* reactant complex of the gas-phase oxidative addition Rh(MeCp) + HBr → RhH(MeCp)Br, S = 1: ωB97X-D3(BJ) entropy relative to the separated reactants at 298 K and 1 bar -118.2 J/(mol K), total Hirshfeld charge of the reactant 1 fragment -0.15 e, total spin population on the atoms of the first reactant 1.93
* reactant adduct in the vapor-phase protolysis step TaH$_{3}$F$_{2}$ + H$_{2}$ → TaH$_{4}$F + HF, calculated as a singlet: ωB97X-D3(BJ) entropy relative to the separated reactants at 298 K and 1 bar -99.6 J/(mol K), total Hirshfeld charge of the reactant 1 fragment -0.10 e
* reactant complex of the gas-phase ligand exchange Ir(Me-amd)(CO)2 + Al(CH3)3 → Ir(CH3)(CO)2 + Al(Me-amd)(CH3)2, singlet; Me-amd: N,N'-dimethylacetamidinate: ωB97X-D3(BJ) entropy relative to the separated reactants at 298 K and 1 bar -207.0 J/(mol K), total Hirshfeld charge of the reactant 1 fragment 0.36 e
* reactant complex of the gas-phase ligand exchange AlH(CH3)2 + Si(CH3)3(N(CH3)2) → Al(N(CH3)2)(CH3)2 + SiH(CH3)3, calculated as a singlet: ωB97X-D3(BJ) entropy relative to the separated reactants at 298 K and 1 bar -212.7 J/(mol K), total Hirshfeld charge of the reactant 1 fragment -0.32 e
* initial complex formed between RuCl2(CO)2 and N2H4 in the gas phase before the oxidative-addition step that yields Ru(NH2)2Cl2(CO)2, spin-zero state: ωB97X-D3(BJ) entropy relative to the separated reactants at 298 K and 1 bar -167.7 J/(mol K), total Hirshfeld charge of the reactant 1 fragment -0.22 e